Relaxed structures from a DFT study of Pt on Sn's site in Zn2SnO4 (P4122)

They can include metastable forms and reference structures, such as a clean host or a free molecule. Learned potentials proposed many of the starting structures, and made any amorphous part.

A periodic cell (O64PtSn15Zn32, charge +1, net moment 1 μB), relaxed in DD-RSH-CAM:
112
Lattice="6.133 6.133 -8.6148 6.133 -6.133 -8.6148 -6.133 6.133 -8.6148" pbc="T T T"
Zn 4.733 6.127 -23.692
O 4.541 3.194 -21.639
O 4.55 6.034 -21.59
Zn 6.132 4.738 -21.544
O 7.725 3.198 -21.438
Zn 4.582 7.669 -20.474
O 2.93 4.526 -19.49
Sn 7.586 3.067 -19.391
O 6.223 4.549 -19.433
O 6.205 1.577 -19.282
O 9.056 1.59 -19.283
O 2.93 7.727 -19.28
O 2.918 1.563 -19.234
Zn 4.575 4.596 -18.324
O 1.624 0.14 -17.305
O 4.411 0.117 -17.304
O 7.691 0.12 -17.268
Pt 3.068 1.493 -17.25
O 1.67 2.892 -17.312
O 7.744 2.95 -17.334
O 1.577 6.22 -17.276
O 1.602 9.079 -17.34
O 10.692 0.082 -17.186
Zn 0.008 1.383 -17.229
Sn 9.219 1.448 -17.239
Zn 6.222 1.54 -17.178
O 4.546 6.222 -17.181
Sn 3.058 7.583 -17.229
O 4.533 2.889 -17.139
Zn 1.555 4.596 -16.139
O 3.226 1.544 -15.248
O 9.335 1.591 -15.189
O 3.204 7.749 -15.185
O -0.093 1.575 -15.135
O 6.028 1.578 -15.138
Sn -1.45 3.063 -15.081
Sn 4.66 3.078 -15.083
Zn -1.398 6.136 -15.081
Zn 4.739 6.148 -15.077
O -0.091 7.711 -15.128
Sn -1.446 9.2 -15.079
O 9.334 -1.597 -14.974
O 3.232 -1.538 -14.986
O 6.019 -1.533 -15.049
O 3.195 4.537 -14.972
O 6.03 4.549 -15.047
O -0.091 4.55 -15.036
O -0.081 10.689 -15.038
Zn 4.747 0.052 -14.915
Zn 1.537 1.54 -14.019
Zn 7.695 1.54 -13.994
Zn 1.546 7.677 -14.007
O 4.542 -2.92 -13.036
O -1.599 3.201 -13.033
O 4.523 3.186 -13.041
O -1.585 6.039 -12.965
O 4.551 6.039 -12.98
Sn 3.06 -1.456 -12.916
Sn 9.199 -1.46 -12.928
Zn 6.136 -1.421 -12.895
O 1.584 -0.09 -12.883
O 4.555 -0.094 -12.914
O 7.705 -0.105 -12.875
Zn 0 4.736 -12.94
Sn 3.06 4.684 -12.92
Zn 6.13 4.736 -12.928
O 1.574 6.044 -12.869
O 7.726 -2.944 -12.81
O 1.594 3.195 -12.829
O 7.713 3.198 -12.83
Zn 4.579 1.562 -11.813
Zn -1.539 7.675 -11.843
O 2.927 -1.597 -10.873
O -3.213 4.524 -10.899
O 2.924 4.542 -10.874
Sn 7.586 -3.078 -10.764
O 6.235 -1.593 -10.789
Zn 1.393 0.001 -10.769
Zn 7.53 -0.005 -10.766
Sn 1.456 3.059 -10.777
Sn 7.573 3.059 -10.778
O 0.09 4.551 -10.826
O 6.224 4.555 -10.82
Zn 1.393 6.134 -10.759
O 6.219 -4.551 -10.714
O 0.084 1.584 -10.725
O 2.925 1.591 -10.661
O 6.224 1.573 -10.713
Zn -1.57 4.407 -9.834
Zn 4.579 -1.544 -9.684
Zn 4.584 4.575 -9.695
O 1.575 0.099 -8.667
O 1.589 2.94 -8.725
O 4.545 0.093 -8.568
Zn 0 1.392 -8.619
Zn 6.127 1.394 -8.613
Sn 3.063 1.458 -8.61
O 4.556 -3.21 -8.516
O -1.597 2.935 -8.522
O 4.541 2.93 -8.512
Zn 1.554 -1.525 -7.538
Zn -4.57 4.606 -7.544
Zn 1.548 4.594 -7.545
O 3.203 1.595 -6.565
O -0.094 1.599 -6.518
Sn -1.449 3.087 -6.473
O 3.204 -1.592 -6.368
Zn 1.549 1.547 -5.395
Sn 3.056 -1.455 -4.33
O 1.575 -0.09 -4.265
Zn -1.546 1.546 -3.237
Zn 1.398 0 -2.16

A periodic cell (O64PtSn15Zn32, charge +2, net moment 2 μB), relaxed in HSE06 with forces of up to 0.10 eV/Å left:
112
Lattice="6.133 6.133 -8.6148 6.133 -6.133 -8.6148 -6.133 6.133 -8.6148" pbc="T T T"
Zn 4.747 6.122 -23.701
O 4.551 3.195 -21.627
O 4.566 6.058 -21.596
Zn 6.135 4.749 -21.531
O 7.73 3.199 -21.447
Zn 4.583 7.678 -20.466
O 2.939 4.538 -19.482
Sn 7.584 3.062 -19.389
O 6.212 4.548 -19.431
O 6.197 1.561 -19.292
O 9.069 1.583 -19.293
O 2.933 7.746 -19.292
O 2.929 1.555 -19.227
Zn 4.578 4.609 -18.337
O 4.457 0.137 -17.272
O 7.693 0.078 -17.279
O 1.665 2.866 -17.296
O 7.72 2.925 -17.322
O 1.582 6.205 -17.287
O 1.602 9.082 -17.321
O 1.688 0.135 -17.2
O 10.717 0.078 -17.19
Sn 9.205 1.426 -17.235
Pt 3.072 1.462 -17.235
Zn 6.197 1.454 -17.209
O 4.479 2.866 -17.172
O 4.562 6.205 -17.181
Zn 0.001 7.516 -17.228
Sn 3.072 7.575 -17.234
Zn 1.566 4.61 -16.131
Zn 1.581 10.603 -16.062
O -0.053 1.561 -15.178
O 3.214 1.556 -15.243
O 6.038 1.564 -15.153
O 9.341 1.582 -15.176
O 3.211 7.746 -15.176
Sn -1.44 3.062 -15.079
Sn 4.681 3.079 -15.088
O 6.052 4.546 -15.068
Zn -1.376 6.133 -15.089
Zn 4.763 6.149 -15.078
O -0.063 7.707 -15.129
Sn -1.436 9.194 -15.078
O 9.343 -1.589 -14.987
O 3.247 -1.528 -14.988
O 6.05 -1.537 -15.049
O -0.068 4.548 -15.038
O 3.205 4.538 -14.987
O -0.061 10.694 -15.028
Zn 4.778 0.033 -14.931
Zn 1.527 1.547 -13.993
Zn 7.701 1.547 -13.994
Zn 1.561 7.678 -14.003
O 4.566 -2.923 -13.021
O -1.586 3.199 -13.022
O 4.547 3.186 -13.037
Zn 6.134 4.715 -12.954
O 4.576 6.05 -12.982
O -1.574 6.055 -12.972
Sn 3.074 -1.447 -12.903
Zn 6.143 -1.418 -12.899
Sn 9.207 -1.441 -12.935
O 1.585 -0.077 -12.883
O 4.572 -0.075 -12.926
O 7.701 -0.084 -12.872
Zn 0.009 4.749 -12.938
Sn 3.07 4.692 -12.919
O 1.578 6.058 -12.873
O 7.73 -2.946 -12.816
O 1.593 3.195 -12.842
O 7.711 3.21 -12.833
Zn -1.516 7.68 -11.861
Zn 4.576 7.681 -11.86
Zn 4.579 1.568 -11.814
O 2.932 -1.592 -10.854
O 2.934 4.544 -10.867
O -3.235 4.604 -10.866
Sn 7.596 -3.055 -10.765
O 6.225 -1.587 -10.785
Zn 1.387 0 -10.765
Zn 7.514 0.016 -10.776
Sn 1.447 3.061 -10.776
Sn 7.569 3.081 -10.765
O 0.072 4.561 -10.826
O 6.227 4.596 -10.806
Zn 1.397 6.123 -10.768
O 6.238 -4.568 -10.7
O 0.074 1.574 -10.725
O 2.931 1.584 -10.679
O 6.213 1.587 -10.711
Zn -1.57 4.469 -9.793
Zn 4.574 -1.537 -9.685
Zn 4.58 4.572 -9.691
O 1.58 0.078 -8.673
O 1.587 2.933 -8.716
Zn 6.08 -4.679 -8.645
O 4.564 0.078 -8.566
Zn 0.01 1.383 -8.626
Sn 3.072 1.449 -8.619
O 4.558 -3.208 -8.532
O -1.591 2.949 -8.533
O 4.557 2.933 -8.523
Zn 1.57 -1.537 -7.555
Zn 1.564 4.572 -7.549
O 3.213 1.584 -6.56
O -0.069 1.588 -6.528
Sn -1.425 3.081 -6.474
O 3.211 -1.592 -6.385
Zn 1.566 1.567 -5.425
Sn 3.07 -1.447 -4.336
O 1.572 -0.075 -4.312
Zn 1.366 0.033 -2.307

A periodic cell (O64PtSn15Zn32, charge +1, net moment 1 μB), relaxed in HSE06 with forces of up to 0.31 eV/Å left:
112
Lattice="6.133 6.133 -8.6148 6.133 -6.133 -8.6148 -6.133 6.133 -8.6148" pbc="T T T"
Zn 4.74 6.127 -23.693
O 4.548 3.193 -21.628
O 4.557 6.054 -21.592
Zn 6.133 4.749 -21.543
O 7.718 3.2 -21.444
Zn 4.575 7.684 -20.467
O 2.929 4.529 -19.481
Sn 7.578 3.067 -19.386
O 6.206 4.553 -19.433
O 6.194 1.573 -19.29
O 9.06 1.584 -19.294
O 2.925 7.72 -19.293
O 2.931 1.542 -19.236
Zn 4.57 4.604 -18.33
O 1.643 0.142 -17.286
O 7.692 0.082 -17.277
O 1.693 2.894 -17.304
O 7.717 2.93 -17.321
O 1.578 6.208 -17.28
O 1.592 9.086 -17.327
O 10.695 0.062 -17.187
O 4.435 0.157 -17.225
Zn 6.172 1.445 -17.211
Sn 9.205 1.431 -17.236
Pt 3.078 1.488 -17.233
O 4.502 2.903 -17.152
O 4.552 6.211 -17.183
Sn 3.064 7.586 -17.232
Zn 1.565 4.604 -16.133
O 3.213 1.544 -15.232
O -0.069 1.571 -15.159
O 6.043 1.571 -15.157
O 9.333 1.581 -15.177
O 3.207 7.735 -15.173
Sn -1.444 3.065 -15.084
Sn 4.675 3.073 -15.077
Zn -1.385 6.134 -15.081
Zn 4.751 6.145 -15.076
O -0.07 7.704 -15.129
Sn -1.434 9.197 -15.079
O 3.217 -1.557 -14.988
O 9.338 -1.591 -14.985
O 6.048 -1.55 -15.046
Zn 4.746 0.015 -15.013
O 3.198 4.545 -14.979
O -0.073 4.553 -15.038
O 6.045 4.552 -15.047
O -0.066 10.698 -15.039
Zn 1.536 1.548 -14.013
Zn 7.687 1.546 -14.002
Zn 1.555 7.683 -14.004
O 4.556 -2.923 -13.02
O 4.561 -0.074 -12.957
O -1.588 3.2 -13.025
O 4.533 3.187 -13.027
O -1.578 6.056 -12.967
O 4.559 6.056 -12.975
Sn 3.065 -1.445 -12.918
Zn 6.134 -1.402 -12.912
Sn 9.198 -1.447 -12.928
O 1.577 -0.074 -12.884
O 7.7 -0.085 -12.876
Zn -0.001 4.747 -12.93
Sn 3.062 4.694 -12.919
Zn 6.131 4.748 -12.927
O 1.569 6.06 -12.869
O 7.724 -2.951 -12.821
O 1.584 3.196 -12.84
O 7.706 3.2 -12.839
Zn 4.572 1.554 -11.828
Zn -1.54 7.677 -11.841
O 2.929 -1.587 -10.863
O -3.212 4.546 -10.874
O 2.923 4.545 -10.865
Sn 7.582 -3.081 -10.771
O 6.223 -1.591 -10.795
Zn 1.381 0.003 -10.771
Zn 7.517 -0.001 -10.769
Sn 1.434 3.064 -10.774
Sn 7.566 3.061 -10.775
O 0.066 4.564 -10.815
O 6.21 4.565 -10.815
Zn 1.382 6.128 -10.763
O 6.211 -4.563 -10.696
O 0.067 1.574 -10.722
O 2.923 1.584 -10.678
O 6.205 1.569 -10.716
Zn 4.576 -1.551 -9.688
Zn -1.576 4.556 -9.741
Zn 4.574 4.564 -9.696
O 1.57 0.076 -8.669
O 1.582 2.932 -8.714
Zn 6.121 -4.762 -8.621
O 4.556 0.073 -8.568
Zn -0.002 1.386 -8.621
Sn 3.063 1.442 -8.617
Zn 6.13 1.383 -8.616
O 4.555 -3.212 -8.529
O 4.549 2.925 -8.524
O -1.594 2.956 -8.533
Zn 1.555 -1.541 -7.543
Zn -4.56 4.594 -7.532
Zn 1.556 4.576 -7.545
O 3.207 1.584 -6.558
O -0.075 1.583 -6.521
Sn -1.434 3.08 -6.472
O 3.202 -1.587 -6.377
Zn 1.557 1.546 -5.402
Sn 3.061 -1.446 -4.323
O 1.573 -0.073 -4.263
Zn -1.551 1.552 -3.233
Zn 1.392 -0.007 -2.166

A periodic cell (O64PtSn15Zn32, charge +2, net moment 2 μB), relaxed in DD-RSH-CAM with forces of up to 0.16 eV/Å left:
112
Lattice="6.133 6.133 -8.6148 6.133 -6.133 -8.6148 -6.133 6.133 -8.6148" pbc="T T T"
Zn 4.743 6.127 -23.704
O 4.538 3.193 -21.637
O 4.56 6.04 -21.597
Zn 6.133 4.737 -21.526
O 7.735 3.197 -21.436
Zn 4.592 7.666 -20.471
O 2.94 4.529 -19.492
Sn 7.585 3.06 -19.39
O 6.227 4.546 -19.431
O 6.205 1.568 -19.288
O 9.062 1.59 -19.28
O 2.937 7.755 -19.28
O 2.896 1.545 -19.225
Zn 4.583 4.612 -18.338
O 4.46 0.137 -17.336
O 7.698 0.102 -17.274
O 1.651 2.87 -17.309
O 7.736 2.938 -17.335
O 1.585 6.22 -17.287
O 1.611 9.07 -17.335
O 10.712 0.103 -17.194
Sn 9.205 1.443 -17.235
Pt 3.071 1.491 -17.236
Zn 6.228 1.509 -17.185
O 4.493 2.869 -17.159
O 4.559 6.219 -17.182
Sn 3.073 7.572 -17.233
O 1.684 0.135 -17.134
Zn 1.56 4.612 -16.131
Zn 1.571 10.512 -16.001
O 3.248 1.545 -15.245
O -0.061 1.568 -15.182
O 9.348 1.59 -15.189
O 3.207 7.755 -15.188
O 6.036 1.582 -15.144
Sn -1.441 3.06 -15.079
Sn 4.675 3.082 -15.085
O 6.037 4.544 -15.071
Zn -1.39 6.133 -15.089
Zn 4.749 6.146 -15.08
O -0.081 7.715 -15.128
Sn -1.454 9.191 -15.076
O 9.341 -1.595 -14.976
O 3.244 -1.545 -14.966
O 6.022 -1.529 -15.049
O -0.083 4.547 -15.038
O 3.204 4.53 -14.977
O -0.085 10.68 -15.017
Zn 4.779 0.059 -14.867
Zn 1.534 1.542 -13.997
Zn 7.706 1.543 -13.992
Zn 1.552 7.666 -13.997
O 4.555 -2.924 -13.029
O -1.592 3.197 -13.033
O 4.544 3.19 -13.044
Zn 6.133 4.704 -12.964
O -1.58 6.039 -12.971
O 4.569 6.033 -12.983
Sn 3.071 -1.458 -12.894
Sn 9.207 -1.45 -12.934
Zn 6.144 -1.429 -12.89
O 1.591 -0.093 -12.884
O 4.565 -0.097 -12.893
O 7.708 -0.1 -12.871
Zn 0.011 4.737 -12.943
Sn 3.071 4.682 -12.92
O 1.584 6.04 -12.871
O 7.733 -2.943 -12.809
O 1.606 3.193 -12.832
O 7.722 3.209 -12.825
Zn -1.523 7.674 -11.857
Zn 4.57 7.676 -11.862
Zn 4.586 1.569 -11.805
O 2.927 -1.602 -10.862
O 2.936 4.539 -10.878
O -3.233 4.588 -10.887
Sn 7.602 -3.053 -10.767
O 6.24 -1.589 -10.783
Zn 1.401 -0.001 -10.765
Zn 7.527 0.013 -10.774
Sn 1.465 3.059 -10.779
Sn 7.581 3.084 -10.77
O 0.096 4.547 -10.837
O 6.255 4.604 -10.806
Zn 1.401 6.127 -10.765
O 6.24 -4.552 -10.71
O 0.092 1.582 -10.726
O 2.933 1.592 -10.665
O 6.234 1.598 -10.71
Zn -1.559 4.379 -9.853
Zn 4.576 -1.525 -9.687
Zn 4.59 4.585 -9.692
Zn 6.049 -4.623 -8.67
O 1.587 0.1 -8.67
O 1.595 2.938 -8.728
O 4.557 0.099 -8.569
Zn 0.013 1.392 -8.625
Zn 6.131 1.392 -8.614
Sn 3.073 1.462 -8.619
O 4.54 -3.195 -8.519
O -1.599 2.938 -8.52
O 4.549 2.939 -8.512
Zn 1.568 -1.524 -7.552
Zn 1.553 4.585 -7.548
O 3.211 1.592 -6.573
O -0.09 1.598 -6.529
Sn -1.437 3.083 -6.47
O 3.217 -1.602 -6.377
Zn 1.558 1.57 -5.434
Sn 3.072 -1.458 -4.345
O 1.578 -0.097 -4.346
Zn 1.365 0.059 -2.372

A periodic cell (O64PtSn15Zn32, charge +1, net moment 1 μB), relaxed in DD-RSH-CAM with forces of up to 0.19 eV/Å left:
112
Lattice="6.133 6.133 -8.6148 6.133 -6.133 -8.6148 -6.133 6.133 -8.6148" pbc="T T T"
Zn 4.732 6.127 -23.697
O 4.544 3.193 -21.641
O 4.555 6.038 -21.594
Zn 6.135 4.734 -21.54
O 7.726 3.198 -21.432
Zn 4.583 7.677 -20.467
O 2.934 4.528 -19.497
Sn 7.588 3.065 -19.384
O 6.224 4.547 -19.43
O 6.216 1.577 -19.3
O 9.063 1.588 -19.281
O 2.927 7.73 -19.283
O 2.926 1.548 -19.225
Zn 4.574 4.613 -18.337
O 7.705 0.088 -17.278
O 1.672 0.164 -17.27
O 1.69 2.897 -17.326
O 7.723 2.926 -17.334
O 1.586 6.226 -17.281
O 1.6 9.085 -17.337
O 10.692 0.086 -17.19
O 4.453 0.165 -17.202
Zn 6.167 1.419 -17.219
Sn 9.201 1.443 -17.235
Pt 3.07 1.48 -17.235
O 4.549 6.227 -17.188
Sn 3.067 7.596 -17.234
O 4.455 2.903 -17.141
Zn 1.561 4.612 -16.132
O 3.21 1.55 -15.245
O -0.082 1.578 -15.166
O 6.033 1.577 -15.161
O 9.337 1.588 -15.188
O 3.208 7.731 -15.186
Sn -1.453 3.065 -15.085
Sn 4.672 3.064 -15.077
O 6.029 4.541 -15.054
Zn -1.394 6.134 -15.083
Zn 4.738 6.136 -15.082
O -0.084 7.71 -15.129
Sn -1.445 9.194 -15.081
O 3.212 -1.584 -14.973
O 9.34 -1.6 -14.977
Zn 4.724 0.005 -15.045
O -0.088 4.547 -15.04
O 3.2 4.53 -14.972
O -0.084 10.689 -15.039
Zn 1.53 1.538 -14.012
Zn 7.682 1.542 -14.006
Zn 1.552 7.677 -14.002
O 4.55 -2.93 -13.028
O 4.553 -0.092 -12.966
O -1.592 3.198 -13.037
O 4.53 3.182 -13.04
O -1.581 6.038 -12.969
O 4.558 6.033 -12.973
Sn 3.069 -1.457 -12.918
Sn 9.203 -1.456 -12.934
Zn 6.133 -1.4 -12.92
O 1.584 -0.094 -12.886
O 7.71 -0.101 -12.881
Zn 0 4.734 -12.93
Sn 3.066 4.677 -12.921
Zn 6.135 4.733 -12.933
O 1.58 6.038 -12.875
O 7.738 -2.95 -12.814
O 1.591 3.194 -12.828
O 7.717 3.202 -12.827
Zn 4.58 1.543 -11.833
Zn -1.528 7.671 -11.843
Zn 4.586 7.675 -11.848
O 2.931 -1.596 -10.874
O -3.21 4.546 -10.884
O 2.927 4.534 -10.878
Sn 7.596 -3.073 -10.777
O 6.24 -1.594 -10.799
Zn 1.396 0.001 -10.772
Zn 7.53 0.001 -10.772
Sn 1.447 3.061 -10.774
Sn 7.579 3.066 -10.775
O 0.087 4.556 -10.815
O 6.234 4.566 -10.811
Zn 1.403 6.128 -10.771
O 6.234 -4.557 -10.694
O 0.086 1.578 -10.725
O 2.926 1.589 -10.667
O 6.225 1.579 -10.719
Zn 4.584 -1.544 -9.692
Zn -1.567 4.56 -9.74
Zn 4.583 4.573 -9.696
O 1.581 0.09 -8.669
O 1.591 2.927 -8.725
Zn 6.104 -4.722 -8.633
O 4.554 0.089 -8.571
Zn 0.004 1.394 -8.621
Zn 6.131 1.393 -8.618
Sn 3.068 1.45 -8.619
O 4.547 -3.209 -8.52
O 4.544 2.927 -8.515
O -1.598 2.953 -8.517
Zn 1.552 -1.542 -7.547
Zn -4.565 4.566 -7.505
Zn 1.552 4.574 -7.544
O 3.208 1.588 -6.571
O -0.09 1.581 -6.52
Sn -1.445 3.067 -6.465
O 3.205 -1.596 -6.366
O -0.101 4.569 -6.43
Zn 1.555 1.542 -5.405
Sn 3.066 -1.457 -4.322
O 1.582 -0.092 -4.271
Zn 1.41 0.002 -2.188
